Formula; System; Functional; Remark; Result
Ta segregated at the Σ9 (221)[1-10] symmetric tilt grain boundary in fcc Ir; areal solute density 1/0.89 nm⁻²; RPBE; the same calculation in r2SCAN missed its lab check; segregation energy at the most stable site, relative to a substitutional site in bulk Ir (negative = favorable segregation) -0.24 eV
Cu at the coincidence interface of Ir(111) with N-terminated WC-type TaN(0001); one solute atom per 1.02 nm², matched at 16:13 surface cells, rotated by 13.9°, TaN strained by 2.7% and 2.7%; DFT (r2SCAN); "not checked against measurements; an idealized interface, with no sites tried inside the TaN"; segregation energy at the most stable site, relative to a substitutional site in bulk Ir (negative = favorable segregation) -0.88 eV
Ni at the coincidence interface of Ir(111) with O-terminated α-quartz SiO2(0001); one solute atom per 0.83 nm², matched at 13:4 surface cells, rotated by 13.9°, SiO2 strained by -0.4% and -0.4%; DFT (r2SCAN); "not checked against measurements; an idealized interface, with no sites tried inside the SiO2; the partner has distorted; may depend strongly on the coverage"; segregation energy at the most stable site, relative to a substitutional site in bulk Ir (negative = favorable segregation) -1.31 eV
Cu at the coincidence interface of Ir(111) with N-terminated wurtzite AlN(000-1); substituting on the most open Ir site, one solute atom per 0.77 nm², matched at 4:3 surface cells, rotated by 30°, AlN strained by 1% and 1%; DFT (r2SCAN); "not checked against measurements; an idealized interface, with no sites tried inside the AlN"; segregation energy relative to a substitutional site in bulk Ir (negative = favorable segregation) -0.41 eV
W at the coincidence interface of Ir(111) with bcc Ta(110); one solute atom per 0.77 nm², matched at 6:5 surface cells, rotated by 19.5°, Ta strained by 0.8% and -1.3%; RPBE; "not checked against measurements; an idealized interface, with no sites tried inside the Ta"; segregation energy at the most stable site, relative to a substitutional site in bulk Ir (negative = favorable segregation) 0.13 eV
Ag segregant at the coincidence interface between Ir(111) and β-Si3N4(0001); A = 1.60 nm² per solute, coincidence lattice of 25:3 surface meshes, azimuthal rotation 30°, Si3N4 strained by 3.2% and 3.2%; DFT (r2SCAN); "not checked against measurements; an idealized interface, with no sites tried inside the Si3N4"; segregation energy at the most stable site, relative to a substitutional site in bulk Ir (negative = favorable segregation) -1.42 eV
tin at the coincidence interface of iridium (111) with silicon-terminated 3C-SiC(111); A = 0.77 nm² per solute, coincidence lattice of 4:3 surface meshes, azimuthal rotation 30°, SiC strained by 1.9% and 1.9%; RPBE; "not checked against measurements; an idealized interface, with no sites tried inside the SiC"; segregation energy at the most stable site, relative to a substitutional site in bulk Ir (negative = favorable segregation) -0.70 eV
Ni at the Ir(111)/TiN(111) coincidence interface with N-terminated TiN; A = 1.02 nm² per solute, coincidence lattice of 16:13 surface meshes, azimuthal rotation 13.9°, TiN strained by 0.8% and 0.8%; DFT (PBEsol); "not checked against measurements; an idealized interface, with no sites tried inside the TiN"; segregation energy at the most stable site, relative to a substitutional site in bulk Ir (negative = favorable segregation) -1.02 eV